First-principles data

Calculations on SiH2CH3 adsorbed on Co/Si-terminated CoSi(100) precovered with 3.2 Me-amd per nm² (1.56 nm² cell, Me-amd: N,N'-dimethylacetamidinate) with rev-vdW-DF2 (remark: this method missed its lab check on clean surfaces; the layer has a lower arrangement that the search missed; the clean surface's cell may differ in width) yield a change in adsorption energy from the clean surface (positive if weaker) of 0.94 eV. Calculations on Cu(Me-amd) adsorbed on Al-terminated θ-CuAl2(001) precovered with 2.2 Me-amd per nm² (1.83 nm² cell, Me-amd: N,N'-dimethylacetamidinate) with r²SCAN+rVV10//rev-vdW-DF2 (remark: the same calculation in rev-vdW-DF2 missed its lab check on clean surfaces; the surface itself rearranges; it may split as it lands; an adsorbed state may be short-lived; the layer has a lower arrangement that the search missed; the clean surface's cell may differ in width) yield a change in adsorption energy from the clean surface (positive if weaker) of 0.00 eV. Calculations on SiHI2 on the Si-terminated (112) surface of tetragonal MoSi2 bearing 1.8 C6H6 species per nm² (lateral cell area: 1.65 nm²) with r²SCAN+rVV10//rev-vdW-DF2 (remark: the same calculation in rev-vdW-DF2 missed its lab check on clean surfaces; an adsorbed state may be short-lived; the clean surface's cell may differ in width) yield a change in adsorption energy from the clean surface (positive if weaker) of 0.16 eV. With RPBE//rev-vdW-DF2, we obtain for Rh(CH2CHCH2)3 adsorbed on Rh(211) precovered with 11.2 H per nm² (1.78 nm² cell) (remark: the same calculation in rev-vdW-DF2 missed its lab check on clean surfaces; an adsorbed state may be short-lived; it may split as it lands) a change in adsorption energy from the clean surface (positive if weaker) of 1.95 eV. Calculations on SiH3SiH2 on Si-precovered Mo(321) (5.4 Si/nm²) (lateral cell area: 1.11 nm²) with RPBE//rev-vdW-DF2 (remark: the same calculation in rev-vdW-DF2 missed its lab check on clean surfaces; a bond is so stretched that an adsorbate may be little more than its pieces; an adsorbate has partly split; an adsorbed state may be short-lived; the clean surface was searched harder than the layer) yield a change in adsorption energy from the clean surface (positive if weaker) of 0.61 eV. Calculations on BH2/Ir(111) with 1.9 acac nm⁻² preadsorbed (1.61 nm² cell, acac: acetylacetonate) with rev-vdW-DF2 (remark: this method missed its lab check on clean surfaces; the clean surface's cell may differ in width) yield a change in adsorption energy from the clean surface (positive if weaker) of 0.10 eV. Calculations on atomic N adsorbed on Si-terminated NbSi2(10-12) precovered with 3.9 Cl per nm² (1.53 nm² cell) with optB88-vdW//rev-vdW-DF2 (remark: the same calculation in rev-vdW-DF2 missed its lab check on clean surfaces; the surface itself rearranges) yield a change in adsorption energy from the clean surface (positive if weaker) of -0.09 eV. With optB88-vdW//rev-vdW-DF2, we obtain for N2O adsorbed on the (0001) surface of Ru precovered with 3.1 Me-amd per nm² (1.59 nm² cell, Me-amd: N,N'-dimethylacetamidinate) (remark: the same calculation in rev-vdW-DF2 missed its lab check on clean surfaces; an adsorbed state may be short-lived; the clean surface's cell may differ in width) a change in adsorption energy from the clean surface (positive if weaker) of 0.01 eV. Calculations on SiH3SiH2 adsorbed on Si-terminated IrSi(011) (axes b < a < c) precovered with 4.4 PF3 per nm² (lateral cell area: 1.57 nm²) with r²SCAN+rVV10//rev-vdW-DF2 (remark: the same calculation in rev-vdW-DF2 missed its lab check on clean surfaces; the surface itself rearranges; a bond is so stretched that an adsorbate may be little more than its pieces; an adsorbate has partly split) yield a change in adsorption energy from the clean surface (positive if weaker) of 1.49 eV. With optB88-vdW//rev-vdW-DF2, we obtain for SiH2I adsorbed on Si-terminated Mo3Si(110) precovered with 3.7 PF3 per nm² (1.35 nm² cell) (remark: the same calculation in rev-vdW-DF2 missed its lab check on clean surfaces; an adsorbed state may be short-lived) a change in adsorption energy from the clean surface (positive if weaker) of 0.45 eV. With optB88-vdW//rev-vdW-DF2, we obtain for Al(C2H5)3 adsorbed on Al/Sc-terminated Al3Sc(111) precovered with 2.5 acac per nm² (2.03 nm² cell, acac: acetylacetonate) (remark: the same calculation in rev-vdW-DF2 missed its lab check on clean surfaces; the clean surface's cell may differ in width) a change in adsorption energy from the clean surface (positive if weaker) of 0.07 eV. Calculations on I2 adsorbed on the Si-terminated (011) surface of MnP-type RhSi (axes b < a < c) with 8.8 Cl per nm² adsorbed beforehand (lateral cell area: 1.58 nm²) with optB88-vdW//rev-vdW-DF2 (remark: the same calculation in rev-vdW-DF2 missed its lab check on clean surfaces; an adsorbed state may be short-lived) yield a change in adsorption energy from the clean surface (positive if weaker) of 0.49 eV. Calculations on SiH2CH3 adsorbed on Ni/Si-terminated NiSi(111) precovered with 1.3 iPr-amd per nm² (1.54 nm² cell, iPr-amd: N,N'-diisopropylacetamidinate) with r²SCAN+rVV10//rev-vdW-DF2 (remark: the same calculation in rev-vdW-DF2 missed its lab check on clean surfaces; the clean surface's cell may differ in width) yield a change in adsorption energy from the clean surface (positive if weaker) of 0.12 eV. With r²SCAN+rVV10//rev-vdW-DF2, we obtain for SiHCl2/iPr-dad-covered CoSi2(111) (Si-terminated, 0.7 iPr-dad/nm²) (1.49 nm² cell, iPr-dad: 1,4-diisopropyl-1,4-diazabutadiene) (remark: the same calculation in rev-vdW-DF2 missed its lab check on clean surfaces; the clean surface's cell may differ in width) a change in adsorption energy from the clean surface (positive if weaker) of -0.26 eV. With optB88-vdW//rev-vdW-DF2, we obtain for Ru(acac)3 adsorbed on Al-terminated RuAl(100) precovered with 22.3 Ru per nm² (1.61 nm² cell, acac: acetylacetonate) (remark: the same calculation in rev-vdW-DF2 missed its lab check on clean surfaces; the search may have missed a lower arrangement of the layer; it binds differently on the clean surface) a change in adsorption energy from the clean surface (positive if weaker) of -3.33 eV. Calculations on Al(CH3)3 adsorbed on Al-terminated γ-TiAl(110) precovered with 17.5 F per nm² (1.37 nm² cell) with r²SCAN+rVV10//rev-vdW-DF2 (remark: the same calculation in rev-vdW-DF2 missed its lab check on clean surfaces; the surface itself rearranges; an adsorbed state may be short-lived; the layer has a lower arrangement that the search missed; the search may have missed a lower arrangement of the layer; may include a further rebuilding of the surface; the slab's lower magnetic state isn't used; it binds differently on the clean surface) yield a change in adsorption energy from the clean surface (positive if weaker) of 0.30 eV. Calculations on AlI3_ad on the RhAl(110) facet terminated by both Al and Rh and already bearing CH2CHCH2 at a surface density of 3.0 nm⁻² (lateral cell area: 1.01 nm²) with RPBE//rev-vdW-DF2 (remark: the same calculation in rev-vdW-DF2 missed its lab check on clean surfaces; an adsorbed state may be short-lived; it may split as it lands) yield a change in adsorption energy from the clean surface (positive if weaker) of 1.20 eV. Calculations on C6H6 adsorbed on Ru/Si-terminated CsCl-type RuSi(110) precovered with 14.4 Si per nm² (0.97 nm² cell) with rev-vdW-DF2 (remark: this method missed its lab check on clean surfaces; it binds differently on the clean surface) yield a change in adsorption energy from the clean surface (positive if weaker) of 0.21 eV. Calculations on SiH3 on the Si-precovered (7.2 atoms nm⁻²), Si-terminated tetragonal WSi2(112) surface (lateral cell area: 1.24 nm²) with RPBE//rev-vdW-DF2 (remark: the same calculation in rev-vdW-DF2 missed its lab check on clean surfaces; the surface itself rearranges; an adsorbed state may be short-lived) yield a change in adsorption energy from the clean surface (positive if weaker) of 0.23 eV. With RPBE//rev-vdW-DF2, we obtain for SiH3SiHSiH3 adsorbed on Si-terminated C54-TiSi2(111) precovered with 10.3 CH3 per nm² (1.36 nm² cell) (remark: the same calculation in rev-vdW-DF2 missed its lab check on clean surfaces; the surface itself rearranges; the layer has a lower arrangement that the search missed; may include a further rebuilding of the surface; it binds differently on the clean surface) a change in adsorption energy from the clean surface (positive if weaker) of 1.56 eV. With rev-vdW-DF2, we obtain for Ni(Me-amd)2 adsorbed on Al/Ni-terminated NiAl(110) precovered with 5.5 C2H5 per nm² (1.64 nm² cell, Me-amd: N,N'-dimethylacetamidinate) (remark: this method missed its lab check on clean surfaces; the layer rearranges into a lower form than its reference; it binds differently on the clean surface) a change in adsorption energy from the clean surface (positive if weaker) of 2.55 eV. With r²SCAN+rVV10//rev-vdW-DF2, we obtain for Pt(CH3)2(CO)2 adsorbed on Si-terminated PtSi(011) (axes b < a < c) precovered with 5.7 I per nm² (1.58 nm² cell) (remark: the same calculation in rev-vdW-DF2 missed its lab check on clean surfaces; the surface itself rearranges; it may split as it lands; it binds differently on the clean surface) a change in adsorption energy from the clean surface (positive if weaker) of 1.11 eV. With RPBE//rev-vdW-DF2, we obtain for SiH2I/Si-covered δ-Ni2Si(100) (b < a < c, Ni-terminated, 13.4 Si/nm²) (lateral cell area: 1.05 nm²) (remark: the same calculation in rev-vdW-DF2 missed its lab check on clean surfaces; the surface itself rearranges; a pose with a barely broken bond is lower; an adsorbed state may be short-lived) a change in adsorption energy from the clean surface (positive if weaker) of 0.97 eV.